Calculated properties

Within HSE06 hybrid DFT, a ScTaO<sub>4</sub>(100) slab [Pmn2<sub>1</sub>, No. 31] (7.8 Å slab) is found to have an ionization energy of 8.4 eV. Within r2SCAN+rVV10, V<sub>4</sub>W<sub>3</sub>Cr [P4/mmm, No. 123] is found to have an atomic volume of 14 Å³ per atom. a Pb<sub>4</sub>SnS<sub>3</sub>Se<sub>2</sub>(010) slab [Imm2, No. 44] (11.9 Å slab) was studied in EV93, where its ionization energy equals 3.8 eV. Within PBEsol+DMFT, SrCuO2 [Cmmm] is found to have a maximum long-time d-shell magnetic moment in the paramagnetic phase of 0.163 μB, a maximum instantaneous local moment of a d shell of 0.748 μB and a quasiparticle mass enhancement factor m*/m<sub>b</sub> of 1.585. A neutral Pd antisite on the Te site (PdTe) (site 2 of 2) in La<sub>4</sub>IrPdTe<sub>2</sub> [P2/m, No. 10] (supercell size: 32 atoms) was studied in vdW-DF2, where its mean density of states in a window of roughly ±0.4 eV centred on E<sub>F</sub> equals 0.653 states/eV per atom. Within HSE06 hybrid DFT, a Cl atom occupying a Br lattice site (ClBr) in Ag<sub>2</sub>HgBr<sub>4</sub> [I-42m, No. 121] (on 1 of 20 sublattice sites) is found to have a lattice constant a of 6.305 Å, a unit cell dimension c of 12.08 Å, a mean distance between the dopant and its 3 nearest neighbours of 2.599 Å and a ΔV/V (per-atom volumes) of 0.073 %. an AgCuAu<sub>2</sub>Sn<sub>2</sub>(001) slab [Immm, No. 71] (6.8 Å slab) was studied in GGA-PBEsol (remark: doubtful), where its mean density of states in a window of roughly ±0.2 eV centred on E<sub>F</sub> equals 0.411 states/eV per atom. Within HISS, the (110) surface of ScTa4Fe5 [P4/mmm] (4.3 Å film) (remark: doubtful) is found to have a work function φ of 4.4 eV. Within HSE06 hybrid DFT, ordered MoSnSe<sub>2.5</sub>S<sub>1.5</sub> [Pm, No. 6] is found to have a computed E<sub>g</sub> of 0.0 eV. A neutral Li antisite on the Cd site (LiCd) in hexagonal LiCdBO<sub>3</sub> (supercell size: 36 atoms) was studied in HSE06 hybrid DFT, where its computed largest spacing between adjacent energy levels near the Fermi level equals 3.530 eV, its computed energy separation between the highest filled and lowest empty states equals 0.000 eV, its net μ<sub>spin</sub> per cell equals 1 μB and its largest atomic spin magnetic moment equals 0.107 μB. A15 Nb<sub>3</sub>Te was studied in OFR2, where its mean density of states in a window of roughly ±0.4 eV centred on E<sub>F</sub> equals 0.517 states/eV per atom. Within HSE06 hybrid DFT, a Rb<sub>2</sub>HgGeSe<sub>4</sub>(100) slab [I-4, No. 82] (7.7 Å slab) is found to have a computed E<sub>g</sub> of 2.3 eV.